1. monoclinic HfO2(001) on amorphous SiO2, O atom (bonded to 4 Hf at 2.09 to 2.26 Å; 2.1 Å from the defect's centre; 5.2 Å into the monoclinic HfO2 from the interface) at interstitial H (charge -1; 4.5 Å into the monoclinic HfO2 from the interface) in a stack: HSE06 (remark: one small model of the interface) ground-state IAO charge of O -0.77 e
2. layer of SiO2 on top of Si3N4, O atom (bonded to 1 Si at 1.64 Å and 1 As at 1.83 Å with an angle of 110°; bonded to the added As; 0.9 Å into the amorphous Si3N4 from the interface) at a Si dangling bond (backed by two N and one O) with As in place of the Si (charge -1; spin moment 1 μB; 0.1 Å into the amorphous Si3N4 from the interface) in a stack: HSE06 (remark: one small model of the interface) ground-state IAO charge of O -0.87 e
3. SiO2/Si(001) system with nitrogen incorporation, added O atom (bonded to 1 H at 0.96 Å and 1 Si at 1.69 Å with an angle of 110°; 0.9 Å into the Si from the interface) at a regular Si-Si bond with added H and OH (charge 0; 1.0 Å into the Si from the interface) in a stack: HSE06 (remark: one small model of the interface) ground-state IAO charge of O -0.82 e
4. La-incorporated HfO2/SiO2 on Si(001), O atom (bonded to 1 Si at 1.59 Å and 1 La at 2.25 Å with an angle of 143°; 3.7 Å from the defect's centre; 0.6 Å into the amorphous SiO2 from the SiO2/HfO2 interface nearest the channel's upper face) at an O vacancy with added H (charge +1; at the SiO2/HfO2 interface nearest the channel's upper face) in a stack: HSE06 (remark: one small model of the interface; includes a wider rearrangement of the stack; atoms move off their sites) ground-state IAO charge of O -0.87 e